According to mTASK, Ag2CdGeTeS3 (P1) has an electron band mass of 0.21 m0.